First-principles data

Bi1 Ga3 N2 (I-4m2) by PET-OMAD-S (machine-learned potential) => polycrystalline shear modulus in the Voigt-Reuss-Hill approximation 20.20 GPa, E<sub>Hill</sub> 56.23 GPa, C<sub>11</sub> 173.2 GPa, C<sub>12</sub> 19.33 GPa, C<sub>13</sub> 59.43 GPa, C<sub>33</sub> 162.7 GPa
Cd7 Hg1 S6 Se2 (Cm) by Stillinger-Weber (force field) => polycrystalline shear modulus in the Voigt-Reuss-Hill approximation 36.38 GPa, E<sub>Hill</sub> 90.71 GPa
tin silicide (SnSi<sub>7</sub>) (P-4m2) by GFN1-xTB (tight binding) => polycrystalline shear modulus in the Voigt-Reuss-Hill approximation 38.62 GPa, E<sub>Hill</sub> 100.0 GPa, C<sub>11</sub> 140.1 GPa, C<sub>12</sub> 39.79 GPa, C<sub>13</sub> 62.47 GPa, C<sub>33</sub> 122.3 GPa
Mg3 S1 Se2 (I-4m2) by SevenNet-0 (machine-learned potential) => polycrystalline shear modulus in the Voigt-Reuss-Hill approximation 17.96 GPa, E<sub>Hill</sub> 47.94 GPa, C<sub>11</sub> 77.31 GPa, C<sub>12</sub> 24.45 GPa, C<sub>13</sub> 41.35 GPa, C<sub>33</sub> 66.39 GPa
ruthenium phosphide (Ru<sub>2</sub>P) (P-62m) by SevenNet-l3i5 (machine-learned potential) => polycrystalline shear modulus in the Voigt-Reuss-Hill approximation 28.73 GPa, E<sub>Hill</sub> 83.04 GPa, C<sub>11</sub> 307.0 GPa, C<sub>12</sub> 287.9 GPa, C<sub>13</sub> 200.6 GPa, C<sub>33</sub> 298.9 GPa
ZrMoCN (P3m1) by PET-MAD-S 1.6 (machine-learned potential) => polycrystalline shear modulus in the Voigt-Reuss-Hill approximation 166.4 GPa, E<sub>Hill</sub> 406.8 GPa, C<sub>11</sub> 424.7 GPa, C<sub>12</sub> 82.39 GPa, C<sub>13</sub> 172.2 GPa, C<sub>33</sub> 536.0 GPa
Fe<sub>2</sub>Co<sub>3</sub>Pt<sub>3</sub> intermetallic (Fmmm) by EAM (force field) => polycrystalline shear modulus in the Voigt-Reuss-Hill approximation 53.54 GPa, E<sub>Hill</sub> 147.5 GPa
Cd4 Mg3 Se1 Te6 (Cm) by PET-OMat-S (machine-learned potential) => polycrystalline shear modulus in the Voigt-Reuss-Hill approximation 12.95 GPa, E<sub>Hill</sub> 34.63 GPa
α-NaOH (Cmcm) by AM05 => polycrystalline shear modulus in the Voigt-Reuss-Hill approximation 16.25 GPa, E<sub>Hill</sub> 39.33 GPa, total energy with respect to the P21/m structure 0.01 meV/atom, Voigt-Reuss-Hill Poisson ratio ν<sub>VRH</sub> 0.210, longitudinal sound speed in the polycrystalline material 4.664 km/s
Mg2 Se2 Te1 Zn1 (Immm) by PET-OMat-S (machine-learned potential) => polycrystalline shear modulus in the Voigt-Reuss-Hill approximation 32.62 GPa, E<sub>Hill</sub> 81.78 GPa
Ga2TaNbO8 (I-4m2) by MACE-MPA-0 (machine-learned potential) => polycrystalline shear modulus in the Voigt-Reuss-Hill approximation 73.03 GPa, E<sub>Hill</sub> 197.0 GPa, C<sub>11</sub> 411.5 GPa, C<sub>12</sub> 99.48 GPa, C<sub>13</sub> 129.0 GPa, C<sub>33</sub> 421.3 GPa
iron nickel boride (Fe<sub>3</sub>NiB<sub>4</sub>) (Imm2) by SevenNet-l3i5 (machine-learned potential) => polycrystalline shear modulus in the Voigt-Reuss-Hill approximation 84.37 GPa, E<sub>Hill</sub> 213.6 GPa, Voigt-Reuss-Hill Poisson ratio ν<sub>VRH</sub> 0.266, longitudinal sound speed in the polycrystalline material 6.158 km/s, polycrystalline shear wave velocity 3.478 km/s, Debye temperature from elastic wave velocities 575.4 K